Simulation summary

r2SCAN meta-GGA gives a (110) film of Sr3Pd2Ge4 (about 8 Å thick (on the ordered crystal's own axes), with Pt for the outermost Pd) an E_vac − EF of 3.4 eV. GGA-PBEsol predicts that the (110) surface of rock-salt TmAs [Fm-3m] (6.1 Å film) has an E_vac − EF of 3.9 eV. optB86b-vdW predicts that the (110) surface of MgScRhPd [F-43m, No. 216] (8.9 Å film) has an E_vac − EF of 4.2 eV. vdW-DF2 gives the (110) surface of V2CrMn [Fm-3m, No. 225] (8.1 Å film) an E_vac − EF of 5.0 eV. r2SCAN meta-GGA gives the (001) surface of Mg3MoN3 [Cmcm, No. 63] (11.1 Å film) an E_vac − EF of 3.3 eV. r2SCAN meta-GGA predicts that the (11-20) surface of Ti2Nb2C3N [R-3m] (4.6 Å film) has an E_vac − EF of 3.8 eV. GGA-PBEsol predicts that the (100) surface of BaMg2AuSi [I4mm, No. 107] (4.5 Å film) has an E_vac − EF of 2.7 eV. GGA-PBEsol gives the (010) surface of Ti5Sb [Cmmm, No. 65] (6.5 Å film) an E_vac − EF of 4.5 eV. DFT-LDA predicts that the (111) surface of Ba2IrO6 [Fm-3m, No. 225] (14.0 Å film) has an E_vac − EF of 5.0 eV. GGA-PBEsol gives the (10-10) surface of TaReSi [P-62m] (17.8 Å film) an E_vac − EF of 4.6 eV. WC predicts that the (0001) surface of RhPd2In6 [P-3m1, No. 164] (10.8 Å film) has an E_vac − EF of 3.8 eV. HSE06 hybrid DFT predicts that the (100) surface of Ta2MoSi2 [P4/mbm, No. 127] (9.8 Å film) has an E_vac − EF of 4.5 eV.